{"formula": "periclase (magnesium monoxide)", "case": "point defect Fe_Mg, charge -1, spin 3/2, about D2h symmetry, nucleus: Mg with 6 O at 2.01 to 2.11 Å, 4.23 Å from the atom with the most spin, mean of 2 alike", "xc": "DD-PBE0 on HSE06 geometries", "remark": "the isotropic part lacks core polarization", "isotropic HFCC of magnesium-25 [MHz]": -0.59, "anisotropic ²⁵Mg hyperfine coupling constant b (A∥ = a + 2b) [MHz]": -0.09}